## TiSn₃S₃Se₅ (Pm, #6)
PET-OMat-S+D3(BJ) (machine-learned potential) results
remark: without LO-TO splitting
top zone-centre optical mode: 319 1/cm

## Y₂CuSe (Cmcm, #63)
PET-OMAD-S (machine-learned potential) results
remark: without LO-TO splitting
top zone-centre optical mode: 228 1/cm

## Pd₆CuAl₂ (Fmmm, #69)
DFT (PBEsol) results
remark: without LO-TO splitting
top zone-centre optical mode: 319 1/cm

## Mg₂YPd (Cmcm, #63)
PET-OMat-S (machine-learned potential) results
remark: without LO-TO splitting
top zone-centre optical mode: 248 1/cm

## ZrNbCAs (P-3m1)
DFT (PBEsol) results
remark: without LO-TO splitting
top zone-centre optical mode: 596 1/cm

## La₈PdSn₂ (C2/m, #12)
r2SCAN meta-GGA results
remark: doubtful: it relaxed to a cell whose proportions differ from the given one's by over 8%; without LO-TO splitting
top zone-centre optical mode: 134 1/cm

## LaRhGe (P63/mmc)
MACE-MPA-0 (machine-learned potential) results
remark: without LO-TO splitting
top zone-centre optical mode: 205 1/cm

## Sr₃Au₂Ga₄ (C2/m, #12)
DFT (PBEsol) results
remark: without LO-TO splitting
top zone-centre optical mode: 187 1/cm